Simulation summary

Calculations on KBa4Sb3O12 (#229) with DFT (r2SCAN) yield a m_e* of 0.43 m_0. With DFT (r2SCAN), we obtain for NaCoNbSe3 (#11) a m_e* of 0.66 m_0.